Simulation summary

MACE-MPA-0 (machine-learned potential) run on MgBeZnTe3 [P3m1] finished: V/N = 28.8 A^3/atom
PET-OMAD-S (machine-learned potential) run on Sc2PtSn [P4/mmm] finished: V/N = 19.7 A^3/atom
DFT-r2SCAN run on Ga3N2P [P3m1] finished: V/N = 14.1 A^3/atom
r²SCAN+D3(BJ) run on Ga2TeSe [P3m1] finished: V/N = 27.4 A^3/atom